First-principles data

A neutral native silicon interstitial (Siᵢ) in tetragonal LaMg₂Si₂ in P4/mmm, No. 123 (40-atom cell, chemical potentials of the pure elements) was studied in optB88-vdW (remark: doubtful: it includes the strain energy of another functional's geometry), where its formation energy equals 2.74 eV.
Within GGA-PBEsol, a (100) surface slab of InAu₂Ni (~8 Å thick ({110} of the parent tetragonal lattice)) is found to have a work function of 4.80 eV.